Calculated properties

ZrNF (P21/c), gap: HSE06 by the Bethe-Salpeter equation (on r2SCAN's bands) -> S1 exciton binding energy (BSE) 0.430 eV, splitting between the lowest singlet and the lowest bright exciton 0.000 meV, total oscillator strength of the lowest bright exciton 0.28 per nm³, lowest bright exciton oscillator strength for optimally polarised light 0.8 per nm³, energy of the lowest singlet exciton relative to the lowest triplet 83.3 meV